Computed values

Compound; Space group; System; Theory; Remark; Distance between Sr and its nearest neighbor N in the -2 charge state [angstrom]; Sr dopant offset from the lattice site at q = -2 [angstrom]
Si₂CN₄; #41; Sr-on-C substitution; HSE06; this charge state isn't settled; 2.20; 1.86